First-principles data

Within optB88-vdW//rev-vdW-DF2, dissociation of adsorbed HCl into Cl* and H* on Ru(0001) at a Cl precoverage of 6.9 nm⁻² (lateral cell area: 1.02 nm²) (remark: the same calculation in rev-vdW-DF2 missed its lab check on clean surfaces' barriers; the saddle is mainly another motion than the bond's breaking; it binds differently on the clean surface; the clean surface's value is doubtful) is found to have an energy of the transition state less that on the clean surface, both relative to the gas of 0.35 eV.
S at a vacancy trap site in nickel [Fm-3m] (ferromagnetic phase) was studied in RPBE (remark: not checked against measurements), where its log10 of the vacancies per host atom needed to trap half of the S (100 °C) equals -37.7, its log10 of the vacancies per host atom needed to trap half of the S (400 °C) equals -22.0 and its log10 of the vacancies per host atom needed to trap half of the S (800 °C) equals -14.7.